DFT results

Task: estimate the PBEsol result for the band of the O-H stretch of weakly hydrogen-bonded OH bonded to Hf and Si (one mode per cell) at the reacting site before the step O-H* + (O)2HfCl2* → (O)3HfCl* + HCl (earlier: HfCl4 binds at O-H and loses Cl as HCl, then the grafted group loses Cl as HCl to another O-H) on amorphous SiO2 with 4.1 OH per nm² (1.5 nm² cell) (remark: such values missed their lab check in r2SCAN+rVV10; one small patch, and a learned potential made the glass).
Answer: wave number (harmonic) 3455 1/cm

Task: estimate the HSE06 at r²SCAN's lattice result for a Ge–C defect pair (Ge_Al–C_O) in alpha-aluminum(III) oxide (charge 0, C1 symmetry, local vibrational mode: the only one) (remark: its lab check passed, but had no case like this).
Answer: wave number within the harmonic approximation 982 1/cm

Task: estimate the rev-vdW-DF2 result for the band of the Si-Cl stretch of Cl bonded to Si (2 modes per cell) at the reacting site after the step SiH2Cl2(g) → SiH2Cl* + Cl* (at two bonded surface atoms (bare Si and bare Ge)) on (110)-oriented silicon with hydrogen surface termination outside the reaction site (slab model with a cell area of 1.3 nm²) (remark: the product may have lower forms).
Answer: harmonic vibrational frequency (intensity-weighted average) 506 1/cm

Q: What does PBEsol give for the band of the antisymmetric deformation of CH3 bonded to Ru and Si (the lower in wavenumber of 2 such; 2 modes per cell) at the reacting site before the step SiMe3* → SiMe2* + Me* (earlier: SiMe3(NMe2) dissociates at its bond to NMe2) on bare Ru(0001) surface (slab model with a cell area of 1.0 nm²) (remark: such values missed their lab check in r2SCAN+rVV10)?
A: The harmonic vibrational frequency (intensity-weighted average) is 1219 1/cm.